DFT results

O4VY (space group I41/amd, tetragonal) / Boltzmann equation in r2SCAN+rVV10 / proportion of κ_L due to wave-like phonon tunnelling at 300 K (Boltzmann equation, r2SCAN): 4.79 % / ratio of maximum to minimum directional lattice thermal conductivity at 300 K from the Boltzmann transport equation with the r2SCAN functional: 1.30 / minimum over directions of the lattice thermal conductivity (LTC) at 300 K using r²SCAN with a dispersion correction: 8.32 W/m·K / mean relative phonon linewidth at 300 K (BTE, r2SCAN): 1.99 % / average lattice thermal conductivity at 300 K from the Boltzmann transport equation with r2SCAN: 9.14 W/m·K; vs experiment: thermal conductivity = 7 W/(m K) (single crystal, along a, undoped, approximate literature average)
AgAlS4Zn2 (space group I-42m, tetragonal) / Boltzmann equation in r2SCAN+rVV10 / proportion of κ_L due to wave-like phonon tunnelling at 300 K (Boltzmann equation, r2SCAN): 2.70 % / ratio of maximum to minimum directional lattice thermal conductivity at 300 K from the Boltzmann transport equation with the r2SCAN functional: 1.38 / lattice contribution to the thermal conductivity along the least conducting axis at 300 K, calculated by solving the BTE with the r²SCAN functional: 3.45 W/m·K / mean relative phonon linewidth at 300 K (BTE, r2SCAN): 1.87 % / isotropically averaged lattice contribution to the thermal conductivity at 300 K (vdW-corrected r2SCAN): 4.3 W/m·K